Computed values

triclinic GaAlAs₂ (space group P1, #1) / rev-vdW-DF2 / calculated max. energy gap near EF: 0.827 eV / calculated E_gap (HOMO-LUMO): 0.827 eV
Sb3AsS6 (space group P21/m), P substituting for S (site 3 of 6), 1 in 24 / r2SCAN+D3(BJ) / substitution energy E_sub: 1.44 eV
TaV5W4 (space group P4/mmm), (101) surface, 9.0 Å film / r2SCAN meta-GGA / ⟨dNN⟩: 2.569 Å / geometric slab thickness excluding atomic radii: 8.296 Å / closest atom–atom distance: 2.496 Å
tetragonal Cs₂MgCdP₂ (space group P4̄m2, #115) / DFT-LDA / calculated max. energy gap near EF: 0.886 eV / calculated E_gap (HOMO-LUMO): 0.886 eV
Pb4SnSTe4 (space group Cm) / PET-OMAD-S (machine-learned potential) / lowest optical-branch frequency at the BZ center (negative for an imaginary mode): 24.57 cm⁻¹
orthorhombic Sr₂PbGe₂ (space group Cmmm, #65) / HSE06 hybrid DFT / near-Fermi-level density of states (DOS, window half-width ≈ 0.2 eV): 0.318 states/eV per atom
orthorhombic MgCd₂SSe₂ (space group Cmc2₁, #36), (010) face, 7.3 Å thin film / DFT (PBEsol) / VBM depth below vacuum: 5.97 eV
rhombohedral Ag₃Al₄ (space group R3̄m, #166), (112̄0) face, 7.4 Å thin film / TASK / vacuum work function: 4.05 eV
orthorhombic Zr₂TaTiO₈ (space group C222, #21) / SevenNet-l3i5 (machine-learned potential) / Debye temperature from elastic wave velocities: 362.0 K
orthorhombic Sc₄Ga₃Ge (space group Pmm2, #25) / r2SCAN meta-GGA / a: 3.821 Å / unit-cell edge length b: 4.062 Å / unit cell dimension c: 10.14 Å
monoclinic GaAlSe₃ (space group C2/m, #12), 2D sheet, 1-layer-thick film / HSEsol / calculated band gap: 2.64 eV
tetragonal Na₂AgCl₃ (space group I4/mmm, #139), (100) face, 7.8 Å thin film / DFT (PBEsol) / VBM depth below vacuum: 5.09 eV
hexagonal Hf₃Rh₂Al₃ (space group P6̄2m, #189), In atom occupying an Al lattice site, 1/9 substitution / r2SCAN meta-GGA / substitution energy E_sub: 0.17 eV
Hf3RuZn2, (110) film, about 9 Å thick, with Os for the outermost Ru / HLE17 / calculated band gap: 0.00 eV
Y2ScIn3Se6 (space group C2/m), (010) surface, 18.0 Å film / r2SCAN+rVV10 / VBM depth below vacuum: 3.88 eV
tetragonal K₄AgCl₅ (space group I4, #79), (100) face, 14.3 Å thin film / sX-LDA (remark: doubtful: it includes the strain energy of another functional's geometry) / surface energy γ: 0.24 J/m^2
trigonal GaGeO₃ (space group P3̄1m, #162) / DFT (PBEsol) / calculated max. energy gap near EF: 2.222 eV / calculated E_gap (HOMO-LUMO): 2.222 eV
tetragonal Ti₂MoBi (space group P4/mmm, #123) / DFT (PBEsol) / near-Fermi-level density of states (DOS, window half-width ≈ 0.4 eV): 0.766 states/eV per atom
Ba2Cd2As3 (space group C2/m), neutral As vacancy (8-fold site), 42-atom cell, from the pure elements / PET-OMat-S (machine-learned potential) / formation energy E_f: 1.19 eV
TaOI2, neutral I vacancy (site 1 of 2) in a sheet, 32-atom cell / DFT (PBEsol) (remark: doubtful) / vacuum work function: 3.84 eV
Cu2ZnSnSeTe3 (space group Cm) / PET-OMAD-S (machine-learned potential) / formation energy per atom: -0.21 eV atom⁻¹
tetragonal IrCo₂Pt (space group P4/nmm, #129), (100) face, 7.4 Å thin film / MACE-MPA-0 (machine-learned potential) / surface energy γ: 2.32 J/m^2
tetragonal CaScSe₂ (space group P4/mmm, #123), Na atom occupying a Ca lattice site, 1/8 substitution / DFT (PBEsol) / substitution energy E_sub: 1.11 eV
monoclinic Y₃Ir₇B₂ (space group C2/m, #12), neutral B vacancy, 36-atom supercell, referenced to the pure elements / DFT (PBEsol) / formation energy E_f: 1.70 eV